DFT results

crystal	symmetry	case	theory	substitution energy E_sub [eV]
In4NP3	#25	Si at the N position, substitution level 1/4	r2SCAN+D3(BJ)-ATM	0.85